First-principles data

Formula & Space group & Case & Method & Remark & Result \\
\hline
monoclinic HfO2 & P21/c & Sn on Hf's site next to Ta on Hf's site, charge 0, spin 1/2, about C1 symmetry, nucleus: O with 1 Ta at 2.10 Å, 2 Hf at 2.14 to 2.23 Å and 1 Sn at 2.41 Å, 2.41 Å from the atom with the most spin & PBEsol on HSE06 geometries & this charge is never the stable one; the sign means little, as η is near 1 & ¹⁷O C$_{Q}$ 0.97 MHz \\
the first transition state in the aqueous cleavage of the Si-O bond of Si(NH2)3-OSiH3 (a cluster model of silicon oxynitride) by F⁻ with NH4⁺ & - & 3 further explicit waters, etchant at 1 mol/L, its parts already together, associative path; at this point: Si-O forms and H transfer & B3LYP-D4/C-PCM & - & Si(central)–O(leaving) bond length 1.629 Å; magnitude of the imaginary frequency ν‡ 46 cm⁻¹; Si···O distance for the bond being formed 2.652 Å; angle between the forming bond and the leaving-group bond 82 degrees \\
wurtzite AlN with 4.17% Be and 4.17% Ti on the cation sublattice & - & stress-free, one quasi-random Al44Be2Ti2N48 cell, uniform polarization reversal through the layered hexagonal structure & r²SCAN & the same calculation in r2SCAN+rVV10 missed its lab check; real films switch at far lower fields & intrinsic coercive field from the maximum slope of the switching path, forward 28.2 MV/cm; backward intrinsic coercive field (maximum-slope estimate from the switching path) 28.0 MV/cm \\
surface-fluorinated monoclinic HfO$_{2}$(-111) (F coverage: 18.3 atoms/nm²) & - & reaction Hf(Me2amd)* + 3 F* → Hf vacancy + HfF3(Me2amd)(g) (Me2amd = N,N'-dimethylacetamidinate) at a top Hf atom (originally bonded to 6 F; already out on the surface, 6.3 Å from its lattice site), in a rebuilt form of the surface, 1.31 nm² cell & rev-vdW-DF2//r2SCAN+rVV10 & not checked against measurements; the surface has many rebuilt forms, and lower ones may exist; the surface is metastable, as it has a lower form & energy required for desorption of the etch product 2.08 eV \\
Al1 N1 & - & complex formed by Al-site Ca and Al-site Ca, charge -1, spin 1/2, about Cs symmetry, nucleus: Ca with 5 N at 2.17 to 2.81 Å, part of the defect, 2.27 Å from the atom with the most spin & PBEsol on HSE06 geometries & the isotropic part lacks core polarization & a$_{iso}$ for calcium-43 3.64 MHz; anisotropic ⁴³Ca hyperfine constant b (A∥ = a + 2b) -2.03 MHz \\
amorphous In-Ga-Zn oxide (In:Ga:Zn = 2:1:1) & - & O atom (bonded to 4 In; 3.11 Å from the defect) at an O vacancy with one H 2.6 Å away (charge -1; as H on metal; the missing O was bonded to 3 In; the metals nearest to the vacant site are In at 1.7 Å, In at 1.8 Å, In at 2.3 Å, In at 3.1 Å and Ga at 3.4 Å) & LAK on r2SCAN geometries & such values missed their lab check; a learned potential made the glass; it may ionize in a larger cell; metals trap two of the electrons, and in HSE06 such forms are almost never as stable as charge +1 & ¹⁷O NMR quadrupolar coupling parameter C_Q 2.53 MHz \\
bare C54-TiSi2(001) & - & Br atom (in Br2Si; bonded to Si, and to Ti of the surface; one of 2 alike) of reacted SiBr4 (split into Br2Si (on Si and Ti) and 2 × Br (on Ti)), coverage 0.64 per nm² & r2SCAN ΔSCF on r2SCAN+rVV10 geometries & not checked against measurements; the thin slab distorts; the surface is metastable, as it has a lower form; other products may be lower & Br 3d5/2 BE shift (after adding the work function of the surface without adsorbates, reference: Br attached to Si in SiBr$_{4}$ vapor) -3.26 eV; Br 3d5/2 BE shift, initial-state part (adsorbate-free surface WF added, reference: Br bonded to Si in gas-phase SiBr$_{4}$) -0.56 eV; electronic relaxation part of the work-function-corrected bromine 3d5/2 XPS shift vs. Br attached to Si in SiBr$_{4}$ vapour (Φ of the adsorbate-free surface added) -2.70 eV \\
Au at a Σ3(110) twist GB in bcc Mo & - & one solute atom per 0.84 nm² & RPBE & the same calculation in r2SCAN missed its lab check & solute segregation energy to the lowest-energy site from a substitutional site in bulk Mo (negative if bound) -0.42 eV \\
hydroxylated α-cristobalite SiO$_{2}$(101) (4.9 OH/nm², single silanols) & - & etch step (*CH2)SiF(CH3)2 + H2O(g) → *CH3 + SiF(CH3)2(OH)(g) (H2O breaking the last Si-C back bond), 1.63 nm² cell & transition-state theory on HSE06-D3(BJ)//r2SCAN+rVV10 & r2SCAN+rVV10 missed its lab check on barriers & log10(r/s⁻¹) for barrier crossing per vacant site from the gas at 1 Torr and 25 °C -25.6; log10(r/s⁻¹) for barrier crossing per vacant site from the gas at 1 Torr and 250 °C -13.6; log10(r/s⁻¹) for barrier crossing per vacant site from the gas at 1 Torr and 600 °C -7.1; decadic logarithm of the barrier-crossing rate constant in s⁻¹ from the adsorbed state at 25 °C -24.3; decadic logarithm of the barrier-crossing rate constant in s⁻¹ from the adsorbed state at 250 °C -8.3; decadic logarithm of the barrier-crossing rate constant in s⁻¹ from the adsorbed state at 600 °C 0.2 \\
monoclinic ordered Sc$_{0.125}$Al$_{0.875}$N & Cm, #8 & Sc-site B, an ordered alloy, in the growth that favours it most, with chemical potentials relative to the elements of -1.72 eV for B and -3.33 eV for Sc & r2SCAN with HSE06 band edges + a polaron self-interaction correction & the host itself is unstable; the chemical potentials are unsure; not checked against measurements & formation energy E$_{f}$ of the defect with charge +1 for a Fermi level at the top of the valence band -0.56 eV \\
InAl3P4 & P-43m & H on P's site, an ordered alloy, with the pure elements as reservoirs & rev-vdW-DF2 with HSE06 band edges & not checked against measurements & E$_{form}$ (E$_{F}$ at midgap) 2.89 eV; favored charge state for the Fermi level at the gap center 0.00 e \\
amorphous In-Ga-Zn oxide (In:Ga:Zn = 1:3:6) & - & O atom (bonded to 2 Ga and 1 Zn at 1.82 to 2.02 Å), defect-free, quenched sample 8 & HSE06 on r2SCAN geometries & such values missed their lab check; a learned potential made the glass & ¹⁷O NMR quadrupolar coupling parameter C_Q 5.96 MHz \\